Task: estimate the r2SCAN+rVV10 result for TaNbGe2As6 [C2/m].
Answer: formation energy per atom -0.3 eV per atom

Task: estimate the r2SCAN+rVV10 result for CdNdFrPo₃ [Cmcm, No. 63].
Answer: formation energy per atom -1.1 eV per atom

Task: estimate the DFT-r2SCAN result for MoScO₂ [P3̄, No. 147].
Answer: formation energy per atom -2.6 eV per atom

Q: What does DFT-r2SCAN give for AlMoYC [C2/m, No. 12]?
A: The formation energy per atom is -0.4 eV per atom.

Task: estimate the r2SCAN+rVV10 result for SbBSeS₃ [P1̄, No. 2].
Answer: formation energy per atom -0.3 eV per atom

Task: estimate the DFT-r2SCAN result for CuMgFeRuO6 [P1].
Answer: formation energy per atom -1.5 eV per atom

Q: What does r2SCAN+U give for TiFe₂O₅ [C2/c, No. 15]?
A: The formation energy per atom is -2.3 eV per atom.
Experiment gives TiFe2O5 (pseudobrookite, Cmcm) a formation enthalpy of -1753.5 kJ/mol (298 K).

Task: estimate the r2SCAN+U result for Cu2CoScO5 [P21].
Answer: formation energy per atom -1.7 eV per atom

Task: estimate the DFT-r2SCAN result for AlIrMn₂ [F4̄3m, No. 216].
Answer: formation energy per atom -0.5 eV per atom

Task: estimate the DFT-r2SCAN result for PdSb₂O₆ [P3̄1m, No. 162].
Answer: formation energy per atom -1.2 eV per atom

Q: What does r2SCAN+rVV10 give for ordered GeSe₀.₈S₀.₂ [R3̄m, No. 166]?
A: The formation energy per atom is -0.2 eV per atom.

Task: estimate the r2SCAN+rVV10 result for AuCuFe₂P₂ [P2₁/m, No. 11].
Answer: formation energy per atom -0.2 eV per atom

Task: estimate the DFT-r2SCAN result for RuB₃ [Pmmn, No. 59].
Answer: formation energy per atom -0.1 eV per atom

Task: estimate the DFT-r2SCAN result for Mn₂NbHf [I4/mmm, No. 139].
Answer: formation energy per atom 0.0 eV per atom

Task: estimate the DFT-r2SCAN result for VAg₂LiO₄ [I4̄, No. 82].
Answer: formation energy per atom -1.7 eV per atom

Task: estimate the DFT-r2SCAN result for RhCu₂O₂F [Cmcm, No. 63].
Answer: formation energy per atom -0.8 eV per atom

Task: estimate the r2SCAN+U result for V₂PdMgO₆ [C2/m, No. 12].
Answer: formation energy per atom -2.2 eV per atom

Q: What does DFT-r2SCAN give for MgSi₃ [R3̄m, No. 166]?
A: The formation energy per atom is 0.1 eV per atom.

Task: estimate the DFT-r2SCAN result for Mn₃Ta₂Ge [P3̄m1, No. 164].
Answer: formation energy per atom -0.1 eV per atom

Q: What does DFT-r2SCAN give for HfMo3O6 [P-1]?
A: The formation energy per atom is -2.3 eV per atom.

Task: estimate the r2SCAN+rVV10 result for Y₂Te₂S [P4̄m2, No. 115].
Answer: formation energy per atom -1.8 eV per atom

Q: What does DFT-r2SCAN give for Al₂Mn₅Si₃ [P4/m, No. 83]?
A: The formation energy per atom is -0.3 eV per atom.

Q: What does DFT-r2SCAN give for SnCuCaS₂ [P2₁/m, No. 11]?
A: The formation energy per atom is -1.1 eV per atom.

Q: What does DFT-r2SCAN give for NbSiO₄ [P1, No. 1]?
A: The formation energy per atom is -2.9 eV per atom.